Simulation summary

IrZnSbO$_{6}$ (P4$_{2}$nm); HSE06 hybrid DFT; calculated energy band gap 1.77 eV
MoTaMnO$_{6}$ (P4$_{2}$nm); HSE06 hybrid DFT; calculated energy band gap 1.78 eV
VErCsBr$_{6}$ (P312); HSE06 hybrid DFT (remark: 4f levels left out); calculated energy band gap 4.18 eV
Ga$_{3}$MnSc$_{2}$ (Fmmm); r2SCAN meta-GGA; calculated energy band gap 0.00 eV